Calculated properties

1. orthorhombic Bi2O6PbRu in Pmm2, No. 25, external pressure of 4 GPa: r2SCAN longest Ru–neighbour distance in the first coordination sphere 2.040 angstrom, relative volume change -6.912 %